DFT results

Boltzmann equation in PET-MAD, on a structure that the potential relaxed and DFT didn't predicts that copper germanium sulfide (space group Cc) (temperature: 300) has a four-phonon scattering fraction for heat-carrying phonons at room temperature (BTE, MLIP) of 14.3 %, a cutoff MFP giving half of the total lattice thermal conductivity at room temperature by the BTE with a machine-learned force field of 116.3 nm, a κ_lat (a axis, 300 K, MLIP-BTE) of 5.91 W/(m K), a lattice contribution to the thermal conductivity along b at room temperature (Boltzmann transport, ML interatomic potential) of 4.40 W/(m K) and a lattice thermal conductivity κL in the c direction at room temperature from the phonon BTE with a machine learning interatomic potential of 5.71 W/(m K). Experimentally, it has a thermal conductivity of 1.2 W/(m K) (polycrystal, 298 K). Boltzmann equation in PET-MAD, on a structure that the potential relaxed and DFT didn't gives the calcium bismuth telluride CaBi2Te4 (space group R-3m) (temperature: 300) a four-phonon scattering fraction for heat-carrying phonons at room temperature (BTE, MLIP) of 8.0 %, a cutoff MFP giving half of the total lattice thermal conductivity at room temperature by the BTE with a machine-learned force field of 28.3 nm, a κ_lat (a axis, 300 K, MLIP-BTE) of 2.45 W/(m K), a lattice contribution to the thermal conductivity along b at room temperature (Boltzmann transport, ML interatomic potential) of 2.45 W/(m K) and a lattice thermal conductivity κL in the c direction at room temperature from the phonon BTE with a machine learning interatomic potential of 0.64 W/(m K). Boltzmann equation in PET-MAD, on a structure that the potential relaxed and DFT didn't predicts that palladium selenate (space group C2/c) (temperature: 300) has a four-phonon scattering fraction for heat-carrying phonons at room temperature (BTE, MLIP) of 26.0 %, a cutoff MFP giving half of the total lattice thermal conductivity at room temperature by the BTE with a machine-learned force field of 26.0 nm, a κ_lat (a axis, 300 K, MLIP-BTE) of 7.11 W/(m K), a lattice contribution to the thermal conductivity along b at room temperature (Boltzmann transport, ML interatomic potential) of 3.05 W/(m K) and a lattice thermal conductivity κL in the c direction at room temperature from the phonon BTE with a machine learning interatomic potential of 7.07 W/(m K). Boltzmann equation in PET-MAD, on a structure that the potential relaxed and DFT didn't gives the magnesium cadmium sulfide Mg2CdS3 (space group Cc) (temperature: 300) a four-phonon scattering fraction for heat-carrying phonons at room temperature (BTE, MLIP) of 10.5 %, a cutoff MFP giving half of the total lattice thermal conductivity at room temperature by the BTE with a machine-learned force field of 160.7 nm, a κ_lat (a axis, 300 K, MLIP-BTE) of 8.66 W/(m K), a lattice contribution to the thermal conductivity along b at room temperature (Boltzmann transport, ML interatomic potential) of 6.41 W/(m K) and a lattice thermal conductivity κL in the c direction at room temperature from the phonon BTE with a machine learning interatomic potential of 8.95 W/(m K).